VN (P-6m2), Ta on V's site, rich limits set by the pure elements or spontaneous vacancies, ignoring other compounds by r2SCAN meta-GGA (remark: not checked against measurements) → solution energy (V-rich, Ta from bulk Ta) 0.49 eV, solution energy (N-rich, Ta from bulk Ta) -2.22 eV